First-principles data

Crystal; Method; Remark; Result
amorphous Hf83Al17 oxide; r2SCAN; a learned potential made the glass; static k value 17.4
amorphous Si50K28P22 oxide; r2SCAN+rVV10; a learned potential made the glass; "volumetric mass density 2.287 g cm⁻³; elastic modulus 34.9 GPa; avg. CN of cations 4.84; average bond length 2.108 Å; ΔE_form -2.71 eV/atom"
amorphous (TiO₂)₀.₈₇₂(SiO₂)₀.₁₀₃(Nb₂O₅)₀.₀₂₆; r2SCAN; a learned potential made the glass; static k value 26.4
amorphous Ge₂₇Te₂₈S₄₅ (at.%); r2SCAN+rVV10; a learned potential made the glass; "volumetric mass density 3.790 g cm⁻³; elastic modulus 17.8 GPa; average atomic coordination 2.55; average bond length 2.373 Å; ΔE_form -0.172 eV/atom"
amorphous La50Zr36Ti14 oxide; r2SCAN; a learned potential made the glass; static k value 25.4
amorphous SiO₀.₂₇N₁.₁₅₃; r2SCAN with HSE06's shift; a learned potential made the glass; "theoretical Eg (Tauc) 4.62 eV; refractive index at 633 nm 1.961"
amorphous ZrO₁.₈₂₅N₀.₁₁₇; r2SCAN+rVV10; a learned potential made the glass; "volumetric mass density 5.545 g cm⁻³; elastic modulus 143 GPa; avg. CN of cations 6.55; average bond length 2.146 Å; ΔE_form -3.52 eV/atom"
amorphous Si45Mg29Al17B9 oxide; r2SCAN with HSE06's shift; a learned potential made the glass; "theoretical Eg (Tauc) 6.18 eV; refractive index at 633 nm 1.566"
amorphous (SiO₂)₀.₆₂₁(Bi₂O₃)₀.₂₄₂(HfO₂)₀.₁₃₇; r2SCAN+rVV10; a learned potential made the glass; "volumetric mass density 5.848 g cm⁻³; elastic modulus 66.9 GPa; avg. CN of cations 4.69; average bond length 1.984 Å; ΔE_form -2.50 eV/atom"
amorphous Si63Ca37 oxynitride with 27% N; r2SCAN+rVV10; a learned potential made the glass; "volumetric mass density 2.859 g cm⁻³; elastic modulus 101 GPa; avg. CN of cations 4.87; average bond length 2.041 Å; ΔE_form -2.61 eV/atom"
amorphous Sb₄₀Se₂₃S₃₇ (at.%); r2SCAN; a learned potential made the glass; static k value 24.2
amorphous (ZnO)₀.₄₄₆(GeO₂)₀.₃₁₁(WO₃)₀.₂₀₇(In₂O₃)₀.₀₃₆; r2SCAN with HSE06's shift; a learned potential made the glass; "theoretical Eg (Tauc) 4.10 eV; refractive index at 633 nm 1.918"
amorphous B₅₀N₅₀ (2.370 g/cc); r2SCAN with HSE06's shift; "a learned potential made the glass; this method failed a lab check: refractive index"; refractive index at 633 nm 2.045
amorphous P₅Se₆₈S₂₇ (at.%); r2SCAN+rVV10; a learned potential made the glass; "volumetric mass density 3.504 g cm⁻³; elastic modulus 10.9 GPa; average atomic coordination 2.04; average bond length 2.268 Å; ΔE_form 0.0777 eV/atom"
amorphous (SiO₂)₀.₆₃(La₂O₃)₀.₂₁₂(ZrO₂)₀.₁₅₈; r2SCAN+rVV10; a learned potential made the glass; "volumetric mass density 4.461 g cm⁻³; elastic modulus 87.1 GPa; avg. CN of cations 5.53; average bond length 2.135 Å; ΔE_form -3.38 eV/atom"
amorphous Ge29Ga15Se56; r2SCAN+D3; a learned potential made the glass; energy of formation per atom -0.317 eV/atom